First-principles data

At the r²SCAN level, monoclinic Al₆MgZn₂ (space group C2/m, No. 12) shows a product of resistivity and electron mean free path along the least favourable axis of 8.17 ×10⁻¹⁶ Ω m².
According to r²SCAN, tetragonal Hf₄MgPd₁₅ (space group P4/mmm, No. 123) has a product of resistivity and electron mean free path along the least favourable axis of 46.7 ×10⁻¹⁶ Ω m².
At the r²SCAN level, triclinic GaPd₄Pt₂ (space group P1, No. 1) shows a product of resistivity and electron mean free path along the least favourable axis of 14.3 ×10⁻¹⁶ Ω m².
At the r²SCAN level, orthorhombic Mg₂ScZr₄ (space group Cmmm, No. 65) shows a product of resistivity and electron mean free path along the least favourable axis of 38.5 ×10⁻¹⁶ Ω m² and a spin polarization of the current of -6 %.
At the r²SCAN level, tetragonal Ge₄La₂MnRh₃ (space group P4̄m2, No. 115) shows a product of resistivity and electron mean free path along the least favourable axis of 29.9 ×10⁻¹⁶ Ω m².
According to r²SCAN, monoclinic Al₄Fe (space group C2/c, No. 15) has a product of resistivity and electron mean free path along the least favourable axis of 48.1 ×10⁻¹⁶ Ω m² and a spin polarization of the current of 41 %.
At the r²SCAN level, tetragonal GaZnZr₄ (space group P4/mcc, No. 124) shows a product of resistivity and electron mean free path along the least favourable axis of 20.9 ×10⁻¹⁶ Ω m².
According to r²SCAN, Sr2Zn4GaAl3 (space group P-4m2) has a product of resistivity and electron mean free path along the least favourable axis of 15.8 ×10⁻¹⁶ Ω m².
At the r²SCAN level, Ba2NiZn4 (space group I4/mmm) shows a product of resistivity and electron mean free path along the least favourable axis of 30.2 ×10⁻¹⁶ Ω m².
At the r²SCAN level, orthorhombic Eu₅Li₆Sn₉ (space group Cmcm, No. 63) shows a product of resistivity and electron mean free path along the least favourable axis of 182 ×10⁻¹⁶ Ω m² and a spin polarization of the current of -16 %.
At the r²SCAN level, Sc4GeSiC (space group Cmcm) shows a product of resistivity and electron mean free path along the least favourable axis of 147 ×10⁻¹⁶ Ω m².
At the r²SCAN level, PtAuGe3 (space group C2/m) shows a product of resistivity and electron mean free path along the least favourable axis of 25.3 ×10⁻¹⁶ Ω m².
According to r²SCAN, tetragonal Ag₄Al₃Ca₂Mg (space group P4̄m2, No. 115) has a product of resistivity and electron mean free path along the least favourable axis of 16.6 ×10⁻¹⁶ Ω m².
According to r²SCAN, Pd3Pt3Ag2 (space group C2/m) has a product of resistivity and electron mean free path along the least favourable axis of 12.0 ×10⁻¹⁶ Ω m².
At the r²SCAN level, Y3SbS2 (space group P-3m1) shows a product of resistivity and electron mean free path along the least favourable axis of 34.8 ×10⁻¹⁶ Ω m².
According to r²SCAN, Ba2AlSi (space group Amm2) has a product of resistivity and electron mean free path along the least favourable axis of 240 ×10⁻¹⁶ Ω m² and a spin polarization of the current of 18 %.
According to r²SCAN, CaLa2Ag3 (space group P4/mmm) has a product of resistivity and electron mean free path along the least favourable axis of 18.1 ×10⁻¹⁶ Ω m².
At the r²SCAN level, rhombohedral GeRu₃Y₂ (space group R3̄m, No. 166) shows a product of resistivity and electron mean free path along the least favourable axis of 14.5 ×10⁻¹⁶ Ω m² and a spin polarization of the current of 10 %.
At the r²SCAN level, hexagonal C₂SbV₄Zn (space group P6̄m2, No. 187) shows a product of resistivity and electron mean free path along the least favourable axis of 39.5 ×10⁻¹⁶ Ω m².
At the r²SCAN level, ThCr2Si2-type As₂BaRu₂ shows a product of resistivity and electron mean free path along the least favourable axis of 38.5 ×10⁻¹⁶ Ω m².
According to r²SCAN, Ca3PdAu8 (space group R3m) has a product of resistivity and electron mean free path along the least favourable axis of 17.9 ×10⁻¹⁶ Ω m².
At the r²SCAN level, Mg6GaSn (space group Amm2) shows a product of resistivity and electron mean free path along the least favourable axis of 15.4 ×10⁻¹⁶ Ω m².
At the r²SCAN level, rhombohedral ordered Sr₀.₅Ca₀.₅Au₂Zn (space group R3̄m, No. 166) shows a product of resistivity and electron mean free path along the least favourable axis of 33.1 ×10⁻¹⁶ Ω m².
At the r²SCAN level, tetragonal AgCa₂Sn₂ (space group P4/mbm, No. 127) shows a product of resistivity and electron mean free path along the least favourable axis of 67.9 ×10⁻¹⁶ Ω m².
According to r²SCAN, monoclinic Al₂SZr₆ (space group P2₁/c, No. 14) has a product of resistivity and electron mean free path along the least favourable axis of 45.8 ×10⁻¹⁶ Ω m².
At the r²SCAN level, hexagonal Ni₆PSn₂ (space group P6̄2m, No. 189) shows a product of resistivity and electron mean free path along the least favourable axis of 24.5 ×10⁻¹⁶ Ω m².
According to r²SCAN, tetragonal Ga₄SrY (space group I4̄m2, No. 119) has a product of resistivity and electron mean free path along the least favourable axis of 23.6 ×10⁻¹⁶ Ω m².
According to r²SCAN, tetragonal Ni₂SrZn₂ (space group I4/mmm, No. 139) has a product of resistivity and electron mean free path along the least favourable axis of 18.0 ×10⁻¹⁶ Ω m².
At the r²SCAN level, Rh4AuZn5 (space group P4/mmm) shows a product of resistivity and electron mean free path along the least favourable axis of 20.1 ×10⁻¹⁶ Ω m².
At the r²SCAN level, tetragonal Fe₃Ni (space group P4/mmm, No. 123) shows a product of resistivity and electron mean free path along the least favourable axis of 10.0 ×10⁻¹⁶ Ω m² and a spin polarization of the current of 76 %.
At the r²SCAN level, tetragonal AgTiZn₂ (space group P4/mmm, No. 123) shows a product of resistivity and electron mean free path along the least favourable axis of 26.7 ×10⁻¹⁶ Ω m².
According to r²SCAN, hexagonal AgErSi (space group P6̄2m, No. 189) has a product of resistivity and electron mean free path along the least favourable axis of 119 ×10⁻¹⁶ Ω m².